DFT results

formula & symmetry & case & theory & remark & result \\
\hline
6R-CaSi2 & R-3m & - & PBE+D3(BJ) & - & density of states within about 0.4 eV of the Fermi level 0.183 states/eV per atom \\
WNbTe4 & - & neutral tellurium vacancy defect (Vac_{Te}) (next to 1 Nb and 2 W) in a sheet, 36 atoms/cell & r2SCAN meta-GGA & - & density of states within about 0.4 eV of the Fermi level 0.428 states/eV per atom \\
NaAu2 & Fd-3m & - & DFT-LDA & - & density of states within about 0.4 eV of the Fermi level 0.256 states/eV per atom \\
HfTi$_{4}$S$_{3}$Se$_{7}$ & P3m1, #156 & S-site P (site 3 of 3), 11.1% P & r²SCAN+D3(BJ) & - & density of states within about 0.4 eV of the Fermi level 0.233 states/eV per atom \\
Sn4S5Te3 & R3m & - & rVV10 & - & density of states within about 0.4 eV of the Fermi level 0.248 states/eV per atom \\
B1 hafnium nitride & - & neutral C interstitial, 32-atom cell & GGA-PBE & - & density of states within about 0.4 eV of the Fermi level 0.263 states/eV per atom \\
FeCr2S4 & I41/amd & Co substituting for Cr, 1 in 8 & r2SCAN meta-GGA & - & density of states within about 0.4 eV of the Fermi level 0.340 states/eV per atom; spin polarisation near the Fermi level 93.98 %; net spin moment of the cell 5.002 μB; largest spin moment on one atom 3.089 μB \\
molybdenum mononitride & P6$_{3}$/mmc, #194 & N-site O, 25% O & GGA-PBEsol & - & density of states within about 0.4 eV of the Fermi level 0.590 states/eV per atom \\
Ta$_{2}$WMoS$_{8}$ & Pmm2, #25 & S-site Cl (next to 1 Mo and 2 Ta), 12.5% Cl & r²SCAN+D3(BJ) & - & density of states within about 0.4 eV of the Fermi level 0.215 states/eV per atom \\
Pt$_{4}$SSe$_{6}$Te & P3m1, #156 & Se-site As (site 3 of 6), 1 in 24 & r2SCAN meta-GGA & - & density of states within about 0.4 eV of the Fermi level 0.232 states/eV per atom \\
WMoGeSi$_{3}$ & Amm2, #38 & neutral Ge vacancy, 36-atom cell & r2SCAN meta-GGA & - & density of states within about 0.4 eV of the Fermi level 0.287 states/eV per atom \\
Ti$_{2}$SiGe & P$\bar{6}$m2, #187 & - & rSCAN & doubtful: the average over energy may be far from the value at the Fermi level itself, and can even change the other way & density of states within about 0.4 eV of the Fermi level 0.454 states/eV per atom \\
Ni$_{3}$Fe & I4/mmm, #139 & Fe-site Cu, 12.5% Cu & GGA-PBEsol & - & density of states within about 0.4 eV of the Fermi level 1.022 states/eV per atom; spin polarisation near the Fermi level -53.80 %; net spin moment of the cell 33.3 μB; largest spin moment on one atom 2.753 μB \\
Ba2TiMoO6 & P4/mmm & - & DFT-LDA & - & density of states within about 0.4 eV of the Fermi level 0.247 states/eV per atom \\
ThGeTe & I4/mmm, #139 & - & r²SCAN+SOC & doubtful & density of states within about 0.4 eV of the Fermi level 0.205 states/eV per atom \\
Ba$_{5}$Al$_{5}$Pb & P$\bar{6}$m2, #187 & Ba-site Sr (5-fold site), 1 in 15 & vdW-DF-cx & - & density of states within about 0.4 eV of the Fermi level 0.430 states/eV per atom \\
Hf$_{3}$Co$_{3}$Ge$_{2}$Si & P$\bar{6}$, #174 & - & GGA-PBEsol & - & density of states within about 0.4 eV of the Fermi level 0.631 states/eV per atom; spin polarisation near the Fermi level 1.52 % \\
Ti$_{4}$Ni$_{4}$SiGe$_{3}$ & Pm, #6 & - & DFT-LDA & - & density of states within about 0.4 eV of the Fermi level 0.505 states/eV per atom; energy of mixing from TiNiGe and TiNiSi in the Pnma structure -0.656 meV/atom \\
iridium & - & - & GGA-PBEsol & - & density of states within about 0.4 eV of the Fermi level 0.938 states/eV per atom \\
antifluorite Rh$_{2}$As & - & neutral Rh self-interstitial, 24-atom cell & GGA-PBEsol & - & density of states within about 0.4 eV of the Fermi level 0.400 states/eV per atom \\
MnFeNi$_{6}$ & P4/mmm, #123 & under -2% of biaxial strain in the (001) plane & GGA-PBEsol & - & density of states within about 0.4 eV of the Fermi level 0.859 states/eV per atom; spin polarisation near the Fermi level -17.94 %; largest spin moment on one atom 3.151 μB \\
AlGaAs$_{2}$ & P4/mmm, #123 & - & GGA-PBE & - & density of states within about 0.4 eV of the Fermi level 0.482 states/eV per atom \\
1T-platinum diselenide & P$\bar{3}$m1, #164 & - & vdW-DF-cx & doubtful: the average over energy may be far from the value at the Fermi level itself, and can even change the other way & density of states within about 0.4 eV of the Fermi level 0.253 states/eV per atom \\
HfTiSi$_{4}$ & Amm2, #38 & neutral antisite Ti on the Si sublattice (site 1 of 4), 30-atom cell & GGA-PBEsol & - & density of states within about 0.4 eV of the Fermi level 0.292 states/eV per atom \\